Simulation summary

* amorphous InGaZnO4, O atom (bonded to 3 In and 1 Zn at 1.87 to 2.60 Å), defect-free, quenched sample 2: r2SCAN with semicore states (remark: such values missed their lab check; a learned potential made the glass; the sign means little, as η is near 1) quadrupole coupling C_Q of ¹⁷O 1.30 MHz